Compound	Space group	System	Functional	E_f [eV]
chalcopyrite cadmium germanium arsenide	I-42d	neutral Cd vacancy, Cd-rich	r2SCAN+rVV10	1.76